{"compound": "the reaction MoO2(CH3)I* → MoO2I* + CH3* on Mo(110)", "method": "RPBE//rev-vdW-DF2", "remark": "the barrier may be too low, as DFT didn't follow the whole path", "transition-state energy relative to the adsorbed reactant [eV]": 0.32}
{"compound": "K3Hg11", "space_group": "Immm", "system": "r2SCAN structure, axes a < b < c", "method": "HSE", "ρ₀λ product along a (constant mean free path approximation) [×10⁻¹⁶ Ω m²]": 25.1, "(ρ₀λ)_b, constant mean free path [×10⁻¹⁶ Ω m²]": 32.0, "ρ₀λ product along c (constant mean free path approximation) [×10⁻¹⁶ Ω m²]": 29.8, "resistivity times electron mean free path (same λ for all states, from the directional mean of the conductivity) [×10⁻¹⁶ Ω m²]": 28.7}
{"compound": "polycrystalline CsCl-type RuAl line with an insulating liner 1 nm thick", "system": "trench twice as deep as wide, 295 K, diffuse walls, grain length three times the conductor's width", "method": "LAK + a Boltzmann-Landauer line model", "remark": "not checked against measurements; some of the line model's inputs missed their lab checks; the grain boundaries' resistance may not be converged; a grain boundary is taken without spin, though a magnetic state lies lower; another form of a grain boundary would change it", "resistance per unit length for a 12 nm wide trench [Ω/μm]": 754}
{"compound": "single N-for-O substitution in an amorphous oxide with cation composition In:Ga:Zn = 1:4:1", "system": "at an O site originally bonded to Ga at 1.87 Å, Ga at 2.10 Å, In at 2.18 Å", "method": "r²SCAN", "remark": "a learned potential made the glass; not checked against measurements, and a related check on crystals missed; a single hole may be bound too weakly; one site in one model", "(0/+1) charge transition level below the CBM [eV]": 1.46, "(-1/0) charge transition level below the CBM [eV]": 0.13, "(0/+1) charge transition level above the VBM [eV]": 0.23, "(-1/0) charge transition level above the VBM [eV]": 1.55}
{"compound": "gaseous VBr4", "method": "ωB97M-V//PBE0-D3(BJ)", "multiplicity (2S + 1) of the ground state": 2}
{"compound": "TaIrSi", "space_group": "Pnma", "system": "r2SCAN structure, axes b < a < c", "method": "r2SCAN with spin–orbit coupling", "G/A (ballistic) across (001) [×10¹⁵ S/m²]": 0.111, "G/A (ballistic) across (100) [×10¹⁵ S/m²]": 0.142, "G/A (ballistic) across (010) [×10¹⁵ S/m²]": 0.165, "G/A (ballistic) across (110) [×10¹⁵ S/m²]": 0.158, "G/A (ballistic) across (101) [×10¹⁵ S/m²]": 0.132, "G/A (ballistic) across (011) [×10¹⁵ S/m²]": 0.158}
{"compound": "single H2O molecule on suspended graphene with a one-ring hexavacancy whose 6 edge carbons are substituted by oxygen", "method": "HSE06-D3(BJ) on r2SCAN+rVV10 geometries", "remark": "r2SCAN+rVV10 missed its lab check on the few such cases measured", "physisorption energy E_phys (negative if exothermic) [eV]": -0.270}
{"compound": "the gas-phase dissociative ionization e⁻ + MoF5(OH) → MoF4(OH) + F⁺ + 2 e⁻", "method": "PBE0-D3(BJ)//ωB97X-D3(BJ)", "remark": "not checked against measurements", "minimum energy thermochemically required for the reaction at 0 K [eV]": 20.82}